DFT results

When Na at the Σ9 (114)[1-10] symmetric tilt grain boundary in bcc Mo (substituting on the most open Mo site, one solute atom per 0.84 nm²) is calculated with DFT-r2SCAN (remark: this method missed its lab check), the segregation energy from a substitutional site in bulk Mo (negative if bound) is -1.75 eV.
We ran r2SCAN+rVV10 on Zr at the Mo(110)/bilayer graphene coincidence interface (solute at the most open Mo position (substitutional), 1.12 nm² per solute, 16:22 matched surface cells, 6.2° in-plane twist, -0.1% and -2.6% strain on graphene) (remark: not checked against measurements; an idealized interface, with no sites tried inside the graphene) and found that its segregation energy from a substitutional site in bulk Mo (negative if bound) is -1.79 eV.